compound  space group  theory  average volume per atom [Å3/atom]
Cs6AuSbPo  No. 44  r2SCAN+rVV10  57.3
LiMo2O4 (lithium molybdenum oxide)  No. 2  DFT-r2SCAN  10.7